crystal & symmetry & system & theory & ¹⁴N NQCC [MHz] & site spin magnetisation (Voronoi-cell integration) [electrons] \\
\hline
wurtzite GaN & P6$_{3}$mc & Be substituting for Ga (Be$_{\mathrm{Ga}}$), charge 0, spin 1/2, about C3v symmetry, nucleus: N with 3 Ga at 1.94 Å, with the most spin & r2SCAN on HSE06 geometries & 3.94 & 0.733 \\
2H-AlN & - & B–Y complex (B$_{\mathrm{Al}}$–Y$_{\mathrm{Al}}$), charge -1, spin 1/2, about Cs symmetry, nucleus: N with 1 B at 1.59 Å and 3 Al at 1.91 to 1.92 Å, 1.59 Å from the atom with the most spin, mean of 2 alike & r2SCAN on HSE06 geometries & 1.46 & 0.043 \\